{"compound": "CaRhAl5", "space_group": "P4/mmm, #123", "system": "La_{Ca} defect, 1-in-4 replacement", "method": "TM", "remark": "doubtful: it includes the strain energy of another functional's geometry", "substitutional energy [eV]": -0.69}